the gas-phase dissociation H2CS⁺ → CH2⁺ + S / ωB97M-V//ωB97X-D3(BJ) (remark: not checked against measurements) / fragmentation energy at 0 K 6.68 eV
the gas-phase dissociation SiHClI⁻ → SiHCl + I⁻ / ωB97M-V//ωB97X-D3(BJ) (remark: not checked against measurements) / fragmentation energy at 0 K 1.46 eV
fragmentation of gaseous TaFCl⁺ to TaCl⁺ and a neutral F atom / ωB97M-V//ωB97X-D3(BJ) (remark: not checked against measurements) / fragmentation energy at 0 K 6.21 eV
the gas-phase dissociation Fe(CO)(NO)2⁺ → Fe(CO)(NO) + NO⁺ / ωB97M-V//ωB97X-D3(BJ) (remark: not checked against measurements; spin-contaminated) / fragmentation energy at 0 K 3.44 eV
the gas-phase dissociation GeCl3(NC4H8)⁻ → GeCl2(NC4H8)⁻ + Cl, ligand: pyrrolidino / ωB97M-V//ωB97X-D3(BJ) (remark: not checked against measurements) / fragmentation energy at 0 K 2.12 eV
gas-phase dissociation PbMe2⁻ → PbMe + CH3⁻ / ωB97M-V//ωB97X-D3(BJ) (remark: not checked against measurements) / fragmentation energy at 0 K 2.46 eV
gas-phase dissociation InCl3(PMe3)⁺ (in loosely held pieces) → InCl2(PMe3) + Cl⁺ / ωB97M-V//ωB97X-D3(BJ) (remark: not checked against measurements) / fragmentation energy at 0 K 8.19 eV
gas-phase dissociation In(allyl)⁻ → In⁻ + allyl / ωB97M-V//ωB97X-D3(BJ) (remark: not checked against measurements; an atom's spin-orbit lowering may be too small) / fragmentation energy at 0 K 1.79 eV
the gas-phase dissociation W(NtBu)2(NMe2)⁻ → W(NtBu)2 + NMe2⁻ / ωB97M-V//ωB97X-D3(BJ) (remark: not checked against measurements; spin-contaminated) / fragmentation energy at 0 K 4.73 eV
gas-phase fragmentation of MoO(NH$_2$)$_2$⁺ to O⁺ and neutral Mo(NH$_2$)$_2$ / ωB97M-V//ωB97X-D3(BJ) (remark: not checked against measurements) / fragmentation energy at 0 K 13.18 eV
gas-phase dissociation Ti(NH2)(NMe2)2⁺ → Ti(NMe2)2 + NH2⁺ / ωB97M-V//ωB97X-D3(BJ) (remark: not checked against measurements) / fragmentation energy at 0 K 9.30 eV
the gas-phase dissociation RhCp(C2H4)2⁻ → RhCp(C2H4)⁻ + C2H4 / ωB97M-V//ωB97X-D3(BJ) (remark: not checked against measurements; the ion is at best metastable) / fragmentation energy at 0 K 0.43 eV
the gas-phase dissociation YCl3(CO)⁻ → YCl2(CO) + Cl⁻ / ωB97M-V//ωB97X-D3(BJ) (remark: not checked against measurements) / fragmentation energy at 0 K 3.35 eV
gas-phase reaction BiI$_3$⁻ → BiI$_2$⁻ + I / ωB97M-V//ωB97X-D3(BJ) (remark: not checked against measurements) / fragmentation energy at 0 K 1.80 eV
gas-phase reaction SiH$_2$I$_2$⁻ → SiHI$_2$⁻ + H / ωB97M-V//ωB97X-D3(BJ) (remark: not checked against measurements) / fragmentation energy at 0 K 1.95 eV
gas-phase dissociation Al(Me-amd)⁺ → Al⁺ + Me-amd, Me-amd: N,N'-dimethylacetamidinato / ωB97M-V//ωB97X-D3(BJ) (remark: not checked against measurements) / fragmentation energy at 0 K 3.44 eV
gas-phase dissociation SiH2(thf)⁺ → SiH2⁺ + THF, thf: tetrahydrofuran / ωB97M-V//ωB97X-D3(BJ) (remark: not checked against measurements) / fragmentation energy at 0 K 3.34 eV
dissociation of gaseous Mo(CO)4(OH2)⁻ into Mo(CO)3(OH2)⁻ and CO / ωB97M-V//ωB97X-D3(BJ) (remark: not checked against measurements) / fragmentation energy at 0 K 1.70 eV
gas-phase dissociation Mo(NtBu)H2⁺ → Mo(NtBu)H + H⁺ / ωB97M-V//ωB97X-D3(BJ) (remark: not checked against measurements) / fragmentation energy at 0 K 9.46 eV
the gas-phase dissociation In(OiPr)2⁻ → In(OiPr)⁻ + OiPr / ωB97M-V//ωB97X-D3(BJ) (remark: not checked against measurements) / fragmentation energy at 0 K 3.68 eV
gas-phase dissociation InMeF(dmp)⁺ → InF(dmp)⁺ + CH3, dmp: 3-dimethylaminopropyl / ωB97M-V//ωB97X-D3(BJ) (remark: not checked against measurements) / fragmentation energy at 0 K 1.05 eV
gas-phase dissociation SnCl3(NEt2)⁺ → SnCl3⁺ + NEt2 / ωB97M-V//ωB97X-D3(BJ) (remark: not checked against measurements; the ion is at best metastable) / fragmentation energy at 0 K 3.08 eV
gas-phase dissociation AlMe2(OEt)⁻ → AlMe2⁻ + OEt / ωB97M-V//ωB97X-D3(BJ) (remark: not checked against measurements; a structure keeps a stray imaginary mode; the ion is at best metastable) / fragmentation energy at 0 K 3.90 eV
gas-phase dissociation Al(NEtMe)3⁺ → Al(NEtMe)2 + NEtMe⁺ (rearranged) / ωB97M-V//ωB97X-D3(BJ) (remark: not checked against measurements) / fragmentation energy at 0 K 1.89 eV